First-principles data

SiC7 (space group No. 215) was studied in PET-OMat-S (machine-learned potential) (remark: without LO-TO splitting), where its ω_max(Γ) equals 1195 cm⁻¹. KLaTi2O6 (space group I-42m) was studied in MACE-MPA-0 (machine-learned potential) (remark: without LO-TO splitting), where its ω_max(Γ) equals 784 cm⁻¹. Within DFT (PBE), CdInAlO4 (space group R3m) (on the lattice of MgInAlO4) (remark: without LO-TO splitting) is found to have an ω_max(Γ) of 820 cm⁻¹. Within SevenNet-l3i5 (machine-learned potential), Sn2GeSiO8 (space group No. 6) (remark: without LO-TO splitting) is found to have an ω_max(Γ) of 805 cm⁻¹. Within rVV10, ZrWS2Te2 (space group No. 187) (remark: without LO-TO splitting) is found to have an ω_max(Γ) of 383 cm⁻¹. Within DFT (PBEsol), TiHfLaLiO6 (space group No. 216) (remark: without LO-TO splitting) is found to have an ω_max(Γ) of 897 cm⁻¹. tetrataenite (FeNi) was studied in SevenNet-l3i5 (machine-learned potential) (remark: without LO-TO splitting), where its ω_max(Γ) equals 236 cm⁻¹. TaNbP2 (space group P-6) was studied in DFT (PBEsol) (remark: without LO-TO splitting), where its ω_max(Γ) equals 415 cm⁻¹.